Calculated properties

* Zn<sub>4</sub>SeS<sub>3</sub> (P-43m), C<sub>i</sub>, an ordered alloy: r2SCAN meta-GGA nearest-neighbour C–S distance, charge state +2 1.53 Å, nearest-neighbour C–S distance, charge state +1 1.60 Å, nearest-neighbour C–S distance, charge state -1 1.73 Å
* sphalerite (zinc sulfide), C<sub>S</sub>: DD-RSH-CAM (remark: this charge state isn't settled) nearest-neighbour C–S distance, charge state +4 1.68 Å, C dopant offset from the lattice site at q = +4 2.43 Å, nearest-neighbour C–S distance, charge state +3 1.77 Å, C dopant offset from the lattice site at q = +3 2.28 Å, nearest-neighbour C–S distance, charge state +2 1.71 Å, C dopant offset from the lattice site at q = +2 1.14 Å